First-principles data

At the r²SCAN + SOC level, Ag2CdGeS4 [Pna21] shows a hole-band spin splitting of 0.00 meV and an energy separation of the spin-split conduction bands of 0.00 meV. According to r²SCAN+rVV10, lanthanum technetium chloride (La$_2$Tc$_2$Cl) [P6$_3$/mmc, No. 194] has a La 5d PDOS at E$_F$ (states/eV/La atom) of 0.53, a La 4f PDOS at E$_F$ (states/eV/La atom) of 0.046, a Tc 4d PDOS at E$_F$ (states/eV/Tc atom) of 0.32 and a Cl 3p PDOS at E$_F$ (states/eV/Cl atom) of 0.017. According to r2SCAN meta-GGA, Y$_3$RhSn$_3$ intermetallic [C2/m, No. 12] has a Rh–Sn nearest-neighbor distance of 2.63 angstrom, a shortest Sn–Sn bond length of 2.96 angstrom, an Y–Sn nearest-neighbor distance of 3.04 angstrom and an Y–Rh nearest-neighbor distance of 3.13 angstrom. According to r²SCAN+U, potassium manganese rhenium oxide (K$_3$MnRe$_2$O$_9$) [P$\bar{3}$m1, No. 164] has a reflectance at 450 nm of 25 %, a reflectance at 550 nm of 17 %, a reflectance at 633 nm of 14 % and a reflectance at 650 nm of 13 %. According to r2SCAN meta-GGA, lithium aluminum rhodium oxide (Li$_2$AlRhO$_4$) [C2/m, No. 12] has a b-axis hole mass m$_h$,b of 2.1 m0 and an effective mass of holes in the c direction of 38 m0. According to r²SCAN+rVV10, Sn$_4$AsSe$_3$ [I4/mmm, No. 139] has a Sn 5s PDOS at E$_F$ (states/eV/Sn atom) of 0.15, a Sn 5p PDOS at E$_F$ (states/eV/Sn atom) of 0.17, an As 4s PDOS at E$_F$ (states/eV/As atom) of 0.049, an As 4p PDOS at E$_F$ (states/eV/As atom) of 0.65 and a Se 4p PDOS at E$_F$ (states/eV/Se atom) of 0.18. According to r2SCAN meta-GGA, Mg$_4$Ni$_3$Sn$_8$ intermetallic [P$\bar{4}$m2, No. 115] has a V/N of 22 Å3/atom. At the r2SCAN meta-GGA level, Zr$_2$Ni$_2$Bi intermetallic [P4/mbm, No. 127] shows an Im ε$_{inter}$ at ħω = 3 eV of 17 and an Im ε$_{inter}$ at ħω = 5 eV of 9.3. At the r2SCAN meta-GGA level, La$_2$Fe$_2$C$_2$N [C2/m, No. 12] shows a Drude plasma energy ħΩ_p of 1.64 eV, a root-mean-square Fermi velocity of 2.35 ×10⁵ m/s, a ρ$_0$ × λ of 46.3 ×10⁻¹⁶ Ω m², a minimum plasma energy ħω_p of 1.31 eV, a maximum plasma frequency of 1.88 eV and a ρ × λ (best axis) of 37.5 ×10⁻¹⁶ Ω m². According to r2SCAN meta-GGA, TaNb14Zn [P4/mmm] has a reflectance at 450 nm of 53 %, a reflectance at 550 nm of 64 %, a reflectance at 633 nm of 69 % and a reflectance at 650 nm of 70 %. According to r²SCAN+U, CaCrP$_2$O$_7$ [P$\bar{1}$, No. 2] has a Cr NQCC (absolute value) of 8.58 MHz and a highest nuclear quadrupole resonance frequency of chromium of 4.58 MHz. According to r2SCAN meta-GGA, Pd$_{12}$CuBi$_3$ intermetallic [P4/mmm, No. 123] has an occupation n_4d per Pd atom of 9.4, an occupied Pd 4d band centre relative to E$_F$ of -2.65 eV, an occupation n_3d per Cu atom of 9.8, an occupied Cu 3d band centre relative to E$_F$ of -1.83 eV, an occupation n_6s per Bi atom of 1.7 and an occupied Bi 6s band centre relative to E$_F$ of -11.30 eV. At the r2SCAN meta-GGA level, ScRu$_4$Sn$_3$ intermetallic [I4/mmm, No. 139] shows a DOS at the Fermi level (SOC included) of 0.18 per eV per atom. According to r2SCAN meta-GGA, Mg$_6$AgAl$_2$ intermetallic [P$\bar{6}$2m, No. 189] has an unscreened free-carrier plasma energy ħω_p of 5.71 eV, a smallest eigenvalue of the unscreened plasma frequency tensor of 5.19 eV, a lowest plasmon excitation energy of 11.50 eV, a −Re(ε)/Im(ε) at a wavelength of 633 nm of 1.3, a solar energy absorption of an opaque layer of 18 % and a visible transmittance T$_{vis}$ at a film thickness of 10 nm of 15 %. According to r2SCAN meta-GGA, MnPt$_{12}$Sn$_3$ intermetallic [P4/mmm, No. 123] has a Mn 3d PDOS at E$_F$ (states/eV/Mn atom) of 0.18, a Pt 5d PDOS at E$_F$ (states/eV/Pt atom) of 0.58, a Sn 5s PDOS at E$_F$ (states/eV/Sn atom) of 0.042 and a Sn 5p PDOS at E$_F$ (states/eV/Sn atom) of 0.075. According to r²SCAN+rVV10, C$_7$H$_{11}$N$_3$O$_2$S [P$\bar{1}$, No. 2] has a hole effective mass at 4° from the a axis of 1.9 m0, an effective mass of holes at 3° to the ac-plane normal of 5.3 m0 and a hole mass 10° off the c-axis of 18 m0. According to r2SCAN meta-GGA, Sc$_2$MgCu intermetallic [P4/mmm, No. 123] has a g(E$_F$) of 0.60 per eV per atom. At the r²SCAN+rVV10 level, Ag$_2$AuGeTe$_4$ [I$\bar{4}$2m, No. 121] shows a theoretical band gap including spin-orbit coupling of 0.00 eV. According to r2SCAN meta-GGA, RbKH2Cl4 [I422] has an average QTAIM atomic volume of Rb of 27.3 Å^3, an average QTAIM atomic volume of K of 22.6 Å^3, an average QTAIM atomic volume of H of 2.8 Å^3 and an average QTAIM atomic volume of Cl of 35.9 Å^3. According to r²SCAN+rVV10, HgTeI [C2/m] has an electron effective mass along an axis tilted 24 degrees from [101] of 0.16 m0, a m$_e$*[010] of 0.18 m0 and an electron effective mass along an axis tilted 4 degrees from [10$\bar{1}$] of 0.32 m0. At the r²SCAN shifted to the HSE06 gap level, francium sodium fluoride (FrNaF$_2$) [P4/nmm, No. 129] shows a direct absorption onset at α = 1 μm⁻¹ of 7.27 eV, a theoretical energy difference ΔE (absorption onset minus band gap) of 0.39 eV, a direct absorption onset at α = 10 μm⁻¹ of 8.17 eV, a linear absorption coefficient (direct transitions, 589 nm) of 0.00 per μm and an ideal solar conversion efficiency of a 0.5 micron thick PV cell without phonon-assisted absorption of 0.0 %. According to r2SCAN meta-GGA, V$_2$Rh$_3$Cu intermetallic [Cmmm, No. 65] has a Bader partial charge averaged over V sites of 1.17 e, a Bader partial charge averaged over Rh sites of -0.78 e and a Bader partial charge averaged over Cu sites of -0.02 e. At the r2SCAN meta-GGA level, SrAu$_3$Ga$_4$ intermetallic [P4/mmm, No. 123] shows an abs. cross section per particle volume (small sphere in water, 400–700 nm) of 17 μm²/μm³ and an abs. cross section per particle volume (small sphere in water, 700–1350 nm) of 3.7 μm²/μm³. At the r2SCAN meta-GGA level, Sr$_3$CaMg$_4$ intermetallic [P4/mmm, No. 123] shows an average QTAIM atomic volume of Sr of 25.6 Å^3, an average QTAIM atomic volume of Ca of 18.8 Å^3 and an average QTAIM atomic volume of Mg of 47.2 Å^3.